Calculated properties

compound	space group	system	functional	remark	result	measured
Li2PtF6	P-31m	-	HSE	-	computed energy band gap 4.9 eV	-
NaMn4AsSe3	P1	-	r2SCAN+rVV10	-	mass density 4.17 g/cm3; E_compound − E_competing phases 59 meV/atom; E_coh per atom 3.70 eV per atom	-
NdYOs3Si3	P4/nmm	-	r²SCAN	-	volume 18 A^3/atom	-
SbOCl	P4/nmm	-	r2SCAN+rVV10	-	E_form -1.3 eV per atom	SbOCl (P21/c): formation enthalpy = -374 kJ/mol (298.15 K)
Ba2NiC2	P-3m1	-	r²SCAN	-	mass density 5.20 g/cm3; E_coh per atom 4.93 eV per atom; density of states at the Fermi energy 0.46 per eV per atom	-
Cs2CuAs2O7	Imm2	-	r²SCAN	-	E_form -1.5 eV per atom	-
LaNiBi2	P2_1/m	-	r²SCAN	-	E_form -0.6 eV per atom	-
TlBeF3	P-62m	-	r2SCAN+rVV10	-	computed energy band gap 4.6 eV	-
FeMoO4	C2/m	-	r²SCAN	-	E_form -1.9 eV per atom	FeMoO4 (phase not stated): formation enthalpy = -257 kcal/mol, or -1.86 eV/atom (298 K)
Rh2CoGe	I4/mmm	-	r²SCAN	-	volume 13 A^3/atom	-
RbAuTe	Cmcm	-	GGA-PBE	-	E_form -0.7 eV per atom	-
Ra2ScUO6	Fm-3m	-	r²SCAN	-	largest site-resolved magnetic moment 0.89 Bohr magnetons; μ_0M_s 0.00 T; E(lowest non-FM order) − E(FM) 0.0 meV per magnetic atom	-
CdS2O7	C2	-	r2SCANh	-	computed direct gap Eg^dir 6.08 eV; mass density 3.45 g/cm3; E_compound − E_competing phases 15 meV/atom	-
ZrTiSi	P4/nmm	-	r²SCAN	-	volume 18 A^3/atom	-
Bi2MgMnO6	R3	-	r2SCAN+U	-	E_form -1.9 eV per atom	-
LiNdS2	P4/nmm	-	HSE	4f levels left out	computed energy band gap 0.7 eV	-
BiBeCl5	Pbcm	-	r2SCAN+rVV10	-	E_form -1.4 eV per atom	-
ZrRuSi	P-62m	-	r²SCAN	-	E_form -1.0 eV per atom	-
Ba4FeO5	Pmmm	-	r2SCAN+U+rVV10	-	largest site-resolved magnetic moment 3.38 Bohr magnetons; μ_0M_s 0.00 T; E(lowest non-FM order) − E(FM) -89 meV per magnetic atom	-
V2Be3Ge	P6_3/mmc	no spin	r²SCAN	-	volume 10 A^3/atom	-
MgFe2O3	C2	-	r2SCAN+U	-	volume 10 A^3/atom	-
Cs2KCd3As3	P63/mcm	-	r2SCAN+rVV10	-	mass density 4.86 g/cm3; E_compound − E_competing phases 54 meV/atom; E_coh per atom 2.25 eV per atom	-
NaTl2LuF6	Pmma	-	HSE	-	computed energy band gap 4.3 eV	-
Li2NdIn	Fm-3m	-	r2SCAN, quasi-harmonic to first order	-	average linear CTE at 300 K (r2SCAN) 19.9 ×10⁻⁶ K⁻¹; Grüneisen γ (300 K, r²SCAN) 1.43; r2SCAN thermal pressure coefficient at 300 K 2.50 MPa/K	-
Cs2RbAs7	P1	-	r²SCAN	-	mass density 3.71 g/cm3; E_compound − E_competing phases 47 meV/atom; E_coh per atom 2.67 eV per atom	-
CuGaCl4	P-42c	-	GGA-PBE	-	mass density 2.78 g/cm3; E_compound − E_competing phases -26 meV/atom; E_coh per atom 2.92 eV per atom	-
ZrNi2P2	I4/mmm	-	r²SCAN	-	shear modulus of elasticity 64.9 GPa; modulus of elasticity 175 GPa	-
V2CrReB4	Pmm2	-	GGA-PBE	-	net magnetization 0.0 μB/atom	-
P2O5	Pmn2_1	-	r2SCAN+rVV10	-	mass density 2.44 g/cm3; E_compound − E_competing phases 73 meV/atom; E_coh per atom 5.14 eV per atom	P4O10 (phase not stated): density = 2300 kg/m³, or 2.3 g/cm³ (298 K), cohesive energy = 6734.3 kJ/mol (298 K)
MgZnSi2P4	Pc	gap: HSE06, wavelength: 589, thickness: 500	r2SCAN with independent particles and HSE06's gap, at 589 nm	-	n at 589 nm (for ħω < direct Eg) 3.14; refractive-index anisotropy Δn at 589 nm (when below the direct energy gap) 0.053	-
Ba2HfSnO6	Fm-3m	-	G0W0 from r2SCAN	-	lowest direct r2SCAN+G0W0 bandgap 6.35 eV; difference between the direct and fundamental band gaps (G0W0 from r2SCAN) 0.00 eV	-
BaRh5Ge3	Cmcm	-	r²SCAN	-	volume 18 A^3/atom	-